crystal; symmetry; case; theory; result
rhombohedral Rh4SiP; R-3m; As dopant on a P site (As_P), 1 in 4; DFT-r2SCAN; density of electronic states g(E) within roughly 0.4 eV on either side of the Fermi level 0.511 states/eV per atom
cubic NbNiCuAl; F-43m; (110)-oriented surface, 6.3 Å film; MGGAC; density of electronic states g(E) within roughly 0.2 eV on either side of the Fermi level 0.578 states/eV per atom
Ba2Pd6SnP; R-3m; neutral Sn-on-Pd antisite, 30-atom cell; DFT-r2SCAN; "average outward displacement of the defect's nearest neighbors 0.382 Å; maximum host-atom displacement Δr_max 0.445 Å"
rhombohedral ordered Hg0.25Zn0.75S; R3m; neutral antisite Zn on the Hg sublattice (Zn_Hg) (site 1 of 2), 48-atom cell; DFT (LDA); "computed largest gap near E_F 0.665 eV; computed E_LUMO − E_HOMO 0.665 eV"